Computed values

r2SCAN run on BaGdCo3B3F (P4/nmm) finished: D_calc = 7.11 g cm⁻³, E_hull (compound itself excluded from the hull) = 46 meV/atom, atomisation energy per atom = 5.40 eV/atom, density of states at the Fermi level = 0.32 per eV per atom
r2SCAN run on monoclinic Ca3N2 (C2/m) finished: D_calc = 2.93 g cm⁻³, E_hull (compound itself excluded from the hull) = 90 meV/atom, atomisation energy per atom = 4.03 eV/atom; vs experiment: Ca3N2 (γ, orthorhombic): density = 2.73 g/cm³ (theoretical density)